- LaEu₂SnN (P4/mmm): r2SCAN+rVV10 saturation magnetic polarisation J_s 1.27 T, degree of spin polarisation at the Fermi energy 93 %
- MnFeB (Pnma): r2SCAN meta-GGA saturation magnetic polarisation J_s 1.89 T, degree of spin polarisation at the Fermi energy 37 %
- TlTiSnCl₆ (C2/c): r2SCAN+U+rVV10 saturation magnetic polarisation J_s 0.045 T
- FePt₃ (Pmmm): r2SCAN meta-GGA saturation magnetic polarisation J_s 0.85 T, degree of spin polarisation at the Fermi energy -31 %; vs measured: FePt3 (disordered fcc, Fm-3m): saturation moment per atom 1 μB (disordered by cold working, low temperature)
- Cs₂U₂Te₅ (Cmce): r2SCAN+rVV10 saturation magnetic polarisation J_s 0.14 T, degree of spin polarisation at the Fermi energy 82 %
- Ba₃Sr₄Ag₄ (Immm): r2SCAN meta-GGA saturation magnetic polarisation J_s 0.003 T, degree of spin polarisation at the Fermi energy 2 %
- MnPt₅Sn (P4/mmm): r2SCAN meta-GGA saturation magnetic polarisation J_s 0.43 T, degree of spin polarisation at the Fermi energy 12 %
- VNi₄Rh₂ (P1): r2SCAN meta-GGA saturation magnetic polarisation J_s 0.26 T, degree of spin polarisation at the Fermi energy -42 %
- Y₂CoPt₄Ge₃ (P4̄m2): r2SCAN meta-GGA saturation magnetic polarisation J_s 0.14 T, degree of spin polarisation at the Fermi energy -7 %
- NaLiUBr₆ (P3̄1c): r2SCAN+U saturation magnetic polarisation J_s 0.083 T
- K₅MnCl₈ (Cmmm): r2SCAN+U+rVV10 saturation magnetic polarisation J_s 0.10 T
- C₁₂H₈Br₂CoN₄ (Pnnm): r2SCAN+rVV10 saturation magnetic polarisation J_s 0.099 T